DFT results

[LDA] orthorhombic CdO2Sr (Pnma): computed band gap = 0.7 eV